DFT results

CaSnV2O8 [C2/m] / r²SCAN / energy separation between the two highest valence bands: 0.13 eV
Cu₃Sr₂P₄ [Ibam, no. 72] / r²SCAN / unscreened intraband plasma energy: 3.28 eV / lowest principal unscreened plasma frequency: 2.78 eV / lowest volume plasmon energy E_p: 0.92 eV / spectral width of the transmission window above the plasmon: 0.00 eV / solar-weighted absorptance of an optically thick sample: 63 % / luminous transmittance T_lum for a 10 nm thin film: 37 %
SiO₂ (silicon(IV) oxide) [P6₃22, no. 182] / r²SCAN / CBM effective mass: 0.58 m0 [measured: SiO2 (amorphous): electron mass 0.5 m_e (film, tunnelling effective mass, thermally grown thin oxide, Fowler-Nordheim tunnelling)]
Ga₄Ca₃Si₂ [C2/m, no. 12] / r²SCAN / average Bader volume per Ca atom: 14.7 Å³ / average Bader volume per Ga atom: 24.2 Å³ / average Bader volume per Si atom: 26.1 Å³
Al₂Cu₂Pd₂HfMg [P4̄m2, no. 115] / r²SCAN / ω_p: 4.67 eV / rms electron group velocity at E_F: 5.75 ×10⁵ m/s / interconnect figure of merit ρλ: 14.3 ×10⁻¹⁶ Ω m² / smallest principal plasma frequency: 4.32 eV / plasma frequency along the direction where it is highest: 4.83 eV / ρ_0λ along the best axis: 13.8 ×10⁻¹⁶ Ω m²
ZnNi₃Sr₃ [Cmcm, no. 63] / r²SCAN / average Bader volume per Sr atom: 21.1 Å³ / average Bader volume per Ni atom: 24.1 Å³ / average Bader volume per Zn atom: 22.8 Å³
NaLiNiPO₄F [P2₁/c, no. 14] / r2SCAN+U / net magnetization: 0.22 Bohr magnetons per atom
C₄H₈AgFN₈ [P1̄, no. 2] / HSE / calculated band gap: 5.12 eV
C₉H₁₁MnN₉O₂ [C2/c, no. 15] / r2SCAN+rVV10 / shortest O–H distance: 0.99 Å / shortest C–H distance: 1.08 Å / shortest N–N bond length: 1.15 Å / shortest C–N distance: 1.29 Å / shortest Mn–N distance: 2.28 Å
IrCr₂B₂ [Immm, no. 71] / r²SCAN / Cr spin moment magnitude (with SOC): 2.54 μ_B
Bi₂AuAgBa [P2₁/m, no. 11] / r2SCAN+rVV10 / unscreened intraband plasma energy: 3.93 eV / lowest principal unscreened plasma frequency: 2.20 eV / lowest volume plasmon energy E_p: 10.67 eV / solar-weighted absorptance of an optically thick sample: 46 % / luminous transmittance T_lum for a 10 nm thin film: 30 % / hyperbolic window width: 0.00 eV
Ca4Ta2O9 [Pbcn] / r²SCAN / calculated min. direct gap: 5.11 eV / calculated band gap in the presence of spin-orbit coupling: 5.05 eV
KNbOCl4 [C2] / r2SCAN+rVV10 / modulus of rigidity: 14.5 GPa / modulus of elasticity: 35.0 GPa / Poisson's ratio σ: 0.21 / ρ: 2.91 g/cm^3 / modulus of hydrostatic compression: 17.4 GPa / universal anisotropy factor A_U: 1.1
P₄O₇S [P1̄, no. 2] / r2SCAN+rVV10 / ΔE_hull: 80 meV atom⁻¹ / cohesive energy E_c: 4.82 eV atom⁻¹ / ρ: 2.46 g/cm^3
Y4Fe3Ga16 [P4/mmm] / r²SCAN / modulus of rigidity: 56.6 GPa / modulus of elasticity: 139 GPa / Poisson's ratio σ: 0.23 / ρ: 6.73 g/cm^3 / modulus of hydrostatic compression: 85.3 GPa / universal anisotropy factor A_U: 0.08
In₆Ag₆Ca [Immm, no. 71] / r²SCAN / hyperbolic window width: 0.00 eV / average interband dielectric loss factor ε″ over the 800–2500 nm band: 59